Computed values

zinc-blende AlP (F-43m), As on Al's site, neutral, 1e20 defects/cm³; r2SCAN + T-matrix and Boltzmann transport (remark: this method missed its lab check); lattice thermal conductivity at 200 K: 49.2 W/(m K); lattice thermal conductivity at 400 K: 30.6 W/(m K); lattice thermal conductivity at 600 K: 22.6 W/(m K)
4H-carborundum, Co-on-C substitution, 4H, C(k) site, q = +1, off-center Co (vacancy-interstitial-like), no phonon-carrier scattering, n_def = 1×10²⁰ cm⁻³, orientational average; PBEsol (partly with r2SCAN force constants) + T-matrix and Boltzmann transport (remark: the same calculation in r2SCAN missed its lab check on dopants that give free carriers; the defect's scattering is probably a little low; from a small supercell, whose images affect the defect strongly; rough, as a distortion around the defect is nearly unstable); lattice thermal conductivity at 200 K: 168 W/(m K); lattice thermal conductivity at 400 K: 95.6 W/(m K); lattice thermal conductivity at 600 K: 72.1 W/(m K)
wurtzite gallium mononitride (#186), Mn-on-Ga substitution, charge state -1, 5 unpaired electrons, free-carrier scattering neglected, defect concentration 1 × 10²⁰ cm⁻³, directionally averaged; PBEsol (partly with r2SCAN force constants) + T-matrix and Boltzmann transport (remark: the same calculation in r2SCAN missed its lab check on dopants that give free carriers; the defect's scattering is probably a little low; leaves out scattering by the defect's spin or reorientation); lattice thermal conductivity at 200 K: 243 W/(m K); lattice thermal conductivity at 400 K: 118 W/(m K); lattice thermal conductivity at 600 K: 78.6 W/(m K)
carbon (C) (#227), Mn at an interstitial site, 1×10²⁰ cm⁻³ of defects in the +1 charge state, neglecting phonon-carrier scattering; PBEsol (partly with r2SCAN force constants) + T-matrix and Boltzmann transport (remark: the same calculation in r2SCAN missed its lab check on dopants that give free carriers; from a small supercell, whose images affect the defect strongly; rough, as a distortion around the defect is nearly unstable); lattice thermal conductivity at 200 K: 490 W/(m K); lattice thermal conductivity at 400 K: 302 W/(m K); lattice thermal conductivity at 600 K: 283 W/(m K)
zinc-blende boron monophosphide, F-on-P substitution, 1E20 defects/cm3, defect charge +1 e, 1 unpaired e⁻, F relaxed away from the ideal site, free-carrier scattering not included; PBEsol (partly with r2SCAN force constants) + T-matrix and Boltzmann transport (remark: the same calculation in r2SCAN missed its lab check on dopants that give free carriers; leaves out scattering by the defect's spin or reorientation; from a small supercell, whose images affect the defect strongly); lattice thermal conductivity at 200 K: 201 W/(m K); lattice thermal conductivity at 400 K: 100 W/(m K); lattice thermal conductivity at 600 K: 74.0 W/(m K)
wurtzite aluminium nitride, Ta-on-Al substitution, +2 charge state, 1 × 10²⁰ defects per cm³, excluding scattering by free carriers, isotropic average; PBEsol (partly with r2SCAN force constants) + T-matrix and Boltzmann transport (remark: the same calculation in r2SCAN missed its lab check on dopants that give free carriers; the defect's scattering is probably a little low); lattice thermal conductivity at 200 K: 118 W/(m K); lattice thermal conductivity at 400 K: 79.8 W/(m K); lattice thermal conductivity at 600 K: 60.3 W/(m K)
B3 aluminium arsenide, C-on-As substitution, 1×10²⁰ cm⁻³ of defects in the -1 charge state, neglecting phonon-carrier scattering; r2SCAN + T-matrix and Boltzmann transport (remark: this method missed its lab check on dopants that give free carriers; the defect's scattering is probably a little low); lattice thermal conductivity at 200 K: 66.2 W/(m K); lattice thermal conductivity at 400 K: 37.3 W/(m K); lattice thermal conductivity at 600 K: 26.2 W/(m K)
zinc-blende gallium monophosphide, Sn-on-P substitution, 1×10²⁰ cm⁻³ of defects in the -1 charge state, neglecting phonon-carrier scattering; HSE06 (partly with r2SCAN force constants) + T-matrix and Boltzmann transport (remark: the same calculation in r2SCAN missed its lab check on dopants that give free carriers; the defect's scattering is probably a little low); lattice thermal conductivity at 200 K: 59.3 W/(m K); lattice thermal conductivity at 400 K: 32.2 W/(m K); lattice thermal conductivity at 600 K: 22.8 W/(m K)
beta-trisilicon tetranitride, Ge-on-Si substitution, neutral defects, 1 × 10²⁰ cm⁻³, directionally averaged; r2SCAN + T-matrix and Boltzmann transport (remark: this method missed its lab check; this method makes the pure crystal's conductivity far too high); lattice thermal conductivity at 200 K: 159 W/(m K); lattice thermal conductivity at 400 K: 82.3 W/(m K); lattice thermal conductivity at 600 K: 56.8 W/(m K)
monoclinic hafnium dioxide, Si-on-Hf substitution, neutral, Si relaxed off-center, defect concentration 1 × 10²⁰ cm⁻³, directionally averaged; PBEsol (partly with r2SCAN force constants) + T-matrix and Boltzmann transport (remark: the same calculation in r2SCAN missed its lab check; the host's anharmonic force constants fit less well than usual; rough, as an atom is too loosely held to be harmonic); lattice thermal conductivity at 200 K: 9.42 W/(m K); lattice thermal conductivity at 400 K: 6.16 W/(m K); lattice thermal conductivity at 600 K: 4.67 W/(m K)
zinc-blende gallium monoarsenide, C-on-Ga substitution, charge state q = 0, spin S = 1/2, defect density 1×10²⁰ cm⁻³; PBEsol (partly with r2SCAN force constants) + T-matrix and Boltzmann transport (remark: the same calculation in r2SCAN missed its lab check; leaves out scattering by the defect's spin or reorientation; the change in the bonds probably reaches beyond the atoms calculated; from a small supercell, whose images affect the defect strongly); lattice thermal conductivity at 200 K: 37.7 W/(m K); lattice thermal conductivity at 400 K: 19.9 W/(m K); lattice thermal conductivity at 600 K: 13.3 W/(m K)
α-Al2O3 (R-3c), Mg on Al's site, charge -1, no free-carrier scattering, 1e20 defects/cm³, averaged over directions; r2SCAN + T-matrix and Boltzmann transport (remark: this method missed its lab check on dopants that give free carriers; the defect's scattering is probably a little low); lattice thermal conductivity at 200 K: 72.8 W/(m K); lattice thermal conductivity at 400 K: 26.3 W/(m K); lattice thermal conductivity at 600 K: 16.7 W/(m K)